DFT results

Compound	Space group	System	Theory	Result
InGaSSe	Pmn21	-2% biaxial strain in the (001) plane	LDA	calculated direct band gap 1.506 eV
Cd2Pb2Sb3P	C2, no. 5	-	PBEsol	density 6.479 g cm⁻³; average nearest-neighbor distance 2.663 Å; lattice parameter a 14.26 Å; b-axis lattice constant 6.466 Å; c-axis lattice parameter 6.380 Å; conventional-cell β 115.5 deg